formula; system; theory; remark; result
Al segregated at the Σ9 (114)[1-10] symmetric tilt grain boundary in fcc Rh; most compressed Rh substitutional site, solute coverage 1/1.23 nm⁻²; r²SCAN; this method missed its lab check; segregation energy from a substitutional site in bulk Rh (negative if bound) -0.03 eV
Ti at the Rh/TiN coincidence phase boundary with (111) planes facing each other and N-terminated TiN; solute coverage 1 atom per 1.00 nm², 16:13 coincidence cell, 13.9° rotation, TiN strained -0.4% and -0.4%; r²SCAN; "not checked against measurements; an idealized interface, with no sites tried inside the TiN"; segregation energy from a substitutional site in bulk Rh (negative if bound) (most stable site) -1.24 eV